Calculated properties

r²SCAN-D4//ωB97X-D3(BJ) gives the removal of one hydrogen atom from an isolated VH$_2$ molecule to leave VH (remark: not checked against measurements) a bond dissociation energy D_0 of 2.40 eV.